Computed values

Within optB88-vdW on rev-vdW-DF2 geometries, an ordered monolayer of the sulfonic acid C6H6O3S (R-SO3H → RSO3* + H*, R = phenyl, H* on a surface anion) on pristine MgO(100) (3.25 molecules per nm², 2 per cell) (remark: not checked against measurements) is found to have a grafting energy per molecule from the vapour onto the ungrafted surface (favourable when negative) of -2.53 eV.
a silicon vacancy close to the Si(001)/Al₂O₃ interface (0.2 Å into the Si from interface 1, the upper (001) face of Si against Al2O3, at a site bonded to 2 O + 2 Si) was studied in hybrid DFT (HSE06) (remark: one site in one model; one charge is only metastable; includes a wider rearrangement of the stack; its rebonding leaves an atom further out short of a bond; not converged with the cell's size; this method missed its lab check), where its defect level (0/-1) above EV of silicon equals 1.73 eV, its EC − Et (0/-1, Si) equals -0.61 eV, its E(0/-1) − EV, with EV of amorphous Al₂O₃ equals 3.92 eV and its conduction band minimum of amorphous Al₂O₃ minus the (0/-1) charge transition level equals 1.52 eV.
Within DFT (r2SCAN), an added Cl atom in ZrSi2 (space group Cmcm) (having taken the site of one Si, which it pushed off) (remark: not checked against measurements; a lower pair with a displaced host atom isn't counted; a host atom left its site as it relaxed) is found to have a relative formation energy of Cl (most stable site = 0) under extreme Zr-rich conditions, at which a native defect forms at no energy cost of 3.50 eV, a relative formation energy of Cl (most stable site = 0) under extreme Si-rich conditions, at which a native defect forms at no energy cost of 1.94 eV and a relative formation energy of Cl (most stable site = 0) at chemical potentials midway between the two limits of 2.72 eV.
An In atom (bonded to 6 O; 3.49 Å from the defect) at interstitial H (charge -1; as H on metal; nearest metals Zn at 1.6 Å, Zn at 1.7 Å, Zn at 2.8 Å, Zn at 2.8 Å and Ga at 3.0 Å) in amorphous oxide with a metal composition of In:Ga:Zn = 2:1:3 was studied in DFT (r2SCAN) (remark: such values missed their lab check, which had only other elements; a learned potential made the glass; usually not the lowest form at this charge; the sign means little, as η is near 1), where its ¹¹⁵In quadrupole coupling C_Q (eQV_zz/h) equals -212 MHz and its quadrupole asymmetry parameter η equals 0.91.
The reaction O-Mn(EtCp)* + HCOOH → O-Mn(O2CH)* + EtCpH (co-reactant's ligand exchange; following O-H* + Mn(EtCp)2 → O-Mn(EtCp)* + EtCpH; the grafted Mn is bonded to one O and one OH of the surface) on low-cristobalite SiO₂(101) with 4.9 single silanol groups per square nanometre (1.63 nm² cell) was studied in transition-state theory on HSE06-D3(BJ)//r²SCAN+rVV10 (remark: r2SCAN+rVV10 missed its lab check on barriers; the products lie above the transition state), where its log₁₀ of the first-order rate constant for reaction from the adsorbed state, in s⁻¹, at 100 °C equals 7.6, its log₁₀ of the first-order rate constant for reaction from the adsorbed state, in s⁻¹, at 200 °C equals 8.8, its log₁₀ of the first-order rate constant for reaction from the adsorbed state, in s⁻¹, at 300 °C equals 9.5 and its log₁₀ of the first-order rate constant for reaction from the adsorbed state, in s⁻¹, at 400 °C equals 10.1.
Within B3LYP-D4/C-PCM, the wet-chemical oxidation of the Si-Ge bond in SiGe (SiH₃-GeH₃ cluster) by F⁻-containing aqueous H₂O₂ (3 further explicit waters, etchant at 1 mol/L, its parts already together, multistep oxidation) (remark: this method missed its lab check; ωB97M-V's barriers for Ge and SiGe are far above those from measured etch rates) is found to have a G(top) − G(bottom) at 25 °C for the two points that set the ωB97M-V barrier of 98.7 kJ mol⁻¹.
an extra Ni atom in low-density amorphous SiO₂ (charge +1, mean over cells) was studied in DFT (r2SCAN) (remark: the glass is a bond-switching model), where its Ni Bader charge, transition-state configuration of migration equals 0.75 e, its total magnetic moment at the transition state of migration equals 1 Bohr magnetons, its dNN(Ni) at the migration transition state equals 2.02 Å and its transition-state strain energy of the glass matrix for migration equals 0.61 eV.
Within LAK on r²SCAN geometries, cubic SrTiO₃ (Pm-3m) containing 1.0×10²¹ cm⁻³ substitutional Nb on Ti sites (6.25% site fraction) (periodic array of neutral dopants, at the undoped r2SCAN lattice, no spin-orbit coupling) (remark: not checked against measurements; forms that distort the whole host were lower) is found to have an EF − EC (undoped host with the same number of electrons in jellium) of 0.149 eV.